Calculated properties

r2SCAN+rVV10 gives hexagonal NaSiBO4 (P6_3) a density of 2.96 g/cm³, an energy above competing phases of 10 meV/atom and a cohesive energy of 6.13 eV/atom.
PBE gives tetragonal BiSc2 (I4/mmm) a volume of 25 Å³/atom.
r2SCAN gives BaAc3 (I4/mmm) a calculated band gap of 0.0 eV.
r2SCAN gives cubic strontium hydride (Fm-3m) an electronic permittivity by r2SCAN of 3.36.
r2SCAN gives tetragonal Ru2YbAs2 (I4/mmm) a phonon-limited resistivity at 300 K along the best direction in r2SCAN of 11.70 μΩ cm, a ratio of the highest to the lowest resistivity by direction in r2SCAN of 1.86, a phonon-limited resistivity at 77 K by Ziman's formula in r2SCAN of 2.92 μΩ cm, a rise of the phonon-limited resistivity with temperature at 300 K in r2SCAN of 0.358 % per K, a Drude lifetime of the electrons at 300 K in r2SCAN of 25.4 fs and a plasma energy in r2SCAN of 3.38 eV.
PBEsol, at 300 K with vibrations predicts that hexagonal Cu4Zr3Ge2 (P-62m) has a volume at 300 K with vibrations by PBEsol of 15.63 Å³ per atom.
r2SCAN gives 12R-lead(II) iodide (R-3m) a mean electron effective mass of 0.39 m_e.
Measurements on SbSeI (Pnma) find a density of 5.8 g/cm³ (single crystal). r2SCAN+rVV10 gives trigonal antimony selenoiodide (P3m1) a density of 5.53 g/cm³, an energy above competing phases of 47 meV/atom and a cohesive energy of 2.64 eV/atom.